TaAu (P4/mmm, No. 123) / RPA@r2SCAN / formation energy 0.0 eV atom⁻¹
Pb2FeNbO6 (Fm-3m) / revTPSS (remark: not the ground state) / formation energy -1.7 eV atom⁻¹
In2Ga3Al2Sb7 (R3m, No. 160) / PET-MAD-S 1.6 (machine-learned potential) / formation energy -0.2 eV atom⁻¹
Sc2SbTe (R3m) / PET-MAD-S 1.6 (machine-learned potential) / formation energy -1.2 eV atom⁻¹
CoGaSn (F-43m, No. 216) / N12 / formation energy -0.3 eV atom⁻¹
VPt (Pm-3m, No. 221) / RPA@PBEsol (remark: doubtful: it includes the strain energy of another functional's geometry) / formation energy -0.3 eV atom⁻¹
V3PtN (Pmmm, No. 47) / r²SCAN / formation energy -0.8 eV atom⁻¹
Ge2Si5C (Cmm2, No. 35) / HSE06 (remark: doubtful: it includes the strain energy of another functional's geometry) / formation energy 0.3 eV atom⁻¹
LiZr3 (P6_3/mmc, No. 194) / SG4 / formation energy 0.2 eV atom⁻¹
SnSSe (I2_12_12_1, No. 24) / r²SCAN / formation energy -0.4 eV atom⁻¹
Li2Sn2BrCl5 (P1, No. 1) / HSE06 / formation energy -1.4 eV atom⁻¹
Ti3MoSi2 (Fmm2, No. 42) / r²SCAN / formation energy -0.7 eV atom⁻¹
BaAg2TiF8 (P2/m) / PBEsol / formation energy -2.7 eV atom⁻¹
Sr4IrAu (P4/mmm, No. 123) / LAK (remark: doubtful: it includes the strain energy of another functional's geometry) / formation energy -0.4 eV atom⁻¹
Hf2GaO (P6_3/mmc, No. 194) / PBEsol / formation energy -1.4 eV atom⁻¹
BaCa2Bi2 (P-3m1, No. 164) / r²SCAN / formation energy -1.1 eV atom⁻¹
Pt4GeSi (P4/mmm) / r²SCAN / formation energy -0.6 eV atom⁻¹
Tl3InP2Sb2 (C2, No. 5) / r²SCAN / formation energy 0.0 eV atom⁻¹
Li2ZnSnTe4 (I-42m) / PBEsol / formation energy -0.5 eV atom⁻¹
La3Sb2Te (P-3m1) / SevenNet-0 (machine-learned potential) / formation energy -1.4 eV atom⁻¹
InSeO3F (P2_1/m, No. 11) / HSE06 / formation energy -1.4 eV atom⁻¹
LiYPdSi (F-43m) / SevenNet-0 (machine-learned potential) / formation energy -0.7 eV atom⁻¹
InAlAsBi (P-4m2) / LDA (remark: doubtful: it includes the strain energy of another functional's geometry) / formation energy -0.1 eV atom⁻¹
YScN2 (P3m1) / r²SCAN / formation energy -2.0 eV atom⁻¹